{"formula": "HfTi₃Si₄", "sg": "Pmmm, no. 47", "case": "-1.5% uniaxial strain along [001]", "xc": "MACE-MPA-0 (machine-learned potential)", "strain-induced change in total energy [meV atom⁻¹]": 1.263, "σ (uniaxial, tension positive) [GPa]": -1.774}
{"formula": "anhydrite (CaSO₄)", "sg": "Cmcm, no. 63", "case": "+1% biaxial strain in the (100) plane", "xc": "PET-OMAD-S (machine-learned potential)", "strain-induced change in total energy [meV atom⁻¹]": 1.250, "⟨σ∥⟩ (tension positive) [GPa]": 1.549}
{"formula": "Mg3CTe", "sg": "Pm-3m", "case": "+0.8% biaxial strain in the (001) plane", "xc": "PBEsol+D3(BJ)", "strain-induced change in total energy [meV atom⁻¹]": 1.153, "⟨σ∥⟩ (tension positive) [GPa]": 1.302}
{"formula": "Mg₃Zn₂S₅", "sg": "Immm, no. 71", "case": "-3% uniaxial strain along [010], other dimensions held", "xc": "GGA-PBEsol", "strain-induced change in total energy [meV atom⁻¹]": 8.583, "σ (uniaxial, tension positive) [GPa]": -5.613}
{"formula": "HgZnS₂", "sg": "P3m1, no. 156", "case": "+1.6% uniaxial strain along [0001], other dimensions held", "xc": "GGA-PBE", "strain-induced change in total energy [meV atom⁻¹]": 1.982, "σ (uniaxial, tension positive) [GPa]": 1.796}
{"formula": "Sn₃PbSe₂Te₂", "sg": "I4/mmm, no. 139", "case": "+1.5% biaxial strain in the (001) plane", "xc": "PBE+SOC", "strain-induced change in total energy [meV atom⁻¹]": 4.932, "⟨σ∥⟩ (tension positive) [GPa]": 1.646}
{"formula": "Pb2ZrTiO6", "sg": "Pmm2", "case": "-1.2% biaxial strain in the (010) plane", "xc": "GGA-PBE", "strain-induced change in total energy [meV atom⁻¹]": 2.096, "⟨σ∥⟩ (tension positive) [GPa]": -1.850}
{"formula": "GaAlO₃", "sg": "R3̄, no. 148", "case": "+1.6% biaxial strain in the (0001) plane", "xc": "PET-MAD-S 1.6+D3(BJ) (machine-learned potential)", "strain-induced change in total energy [meV atom⁻¹]": 7.421, "⟨σ∥⟩ (tension positive) [GPa]": 8.105}
{"formula": "Nb₂WMoS₈", "sg": "P3m1, no. 156", "case": "+3% biaxial strain in the (0001) plane", "xc": "r²SCAN+D3(BJ)", "strain-induced change in total energy [meV atom⁻¹]": 26.69, "⟨σ∥⟩ (tension positive) [GPa]": 7.513}
{"formula": "Ti₂TaVGe₂Si₆", "sg": "C2, no. 5", "case": "-3% uniaxial strain along [010], other dimensions held", "xc": "PET-OMat-S (machine-learned potential)", "strain-induced change in total energy [meV atom⁻¹]": 11.82, "σ (uniaxial, tension positive) [GPa]": -9.209}
{"formula": "InAlN₂", "sg": "P3m1, no. 156", "case": "+0.5% uniaxial strain along [0001]", "xc": "GGA-PBE", "strain-induced change in total energy [meV atom⁻¹]": 0.281, "σ (uniaxial, tension positive) [GPa]": 1.327}
{"formula": "KFeSe₂", "sg": "C2/c, no. 15", "case": "+0.75% biaxial strain in the (001) plane", "xc": "SevenNet-0 (machine-learned potential)", "strain-induced change in total energy [meV atom⁻¹]": 0.217, "⟨σ∥⟩ (tension positive) [GPa]": 0.158}